Simulation summary

Formula, Symmetry, Case, Theory, Result
barium disilicide (BaSi2), "P6/mmm, hexagonal", "(11-20) plane strained biaxially by -3%, remaining dimensions unchanged", M06-SX, "near-Fermi-level density of states (DOS, window half-width ≈ 0.2 eV) 0.412 states/eV per atom; mean Fermi velocity ⟨vF⟩ 8.187 10⁵ m/s; mean in-plane stress σ∥ (positive = tensile) -4.651 GPa"
Rb2MgZnF6, "Fm-3m, cubic", -, DFT-PBEsol, formation energy from the elements -2.92 eV/atom
Cs3RbTlBr5, "P1, triclinic", -, DFT-r2SCAN, calculated energy band gap 4.31 eV
AgAlTe2, I-42d, "+1.6% uniaxial strain along [110], other dimensions held", DFT-PBEsol, lowest zone-center optical phonon frequency (negative if imaginary) 33.33 1/cm
YScTe, P4/nmm, -, DFT-r2SCAN, room-temperature resistivity 42.0 micro-ohm cm
Ti4C3N, "Pm-3m, cubic", -, BEEF-vdW, formation energy from the elements -1.11 eV/atom
Li2Bi2O2SSe, P4mm, -, rVV10, lowest zone-center optical phonon frequency (negative if imaginary) 41.65 1/cm
Co2Pt8ZnCd, I4/mmm, -, MACE-MPA-0 (machine-learned potential), transverse elastic wave velocity in the polycrystal 2.108 km s⁻¹; Debye temperature derived from elastic moduli 285.6 K